- wurtzite GaN (space group P63mc), Ca on Ga's site next to Mn on Ga's site, charge +1, spin 1, about Cs symmetry, nucleus: Ga with 4 N at 1.92 to 2.03 Å, 3.2 Å from the atom with the most spin, mean of 2 alike: HSE06 (remark: the isotropic part lacks core polarization) Fermi contact term for ⁶⁹Ga 27.2 MHz, ⁶⁹Ga anisotropic hyperfine parameter b (A∥ = a + 2b) 1.88 MHz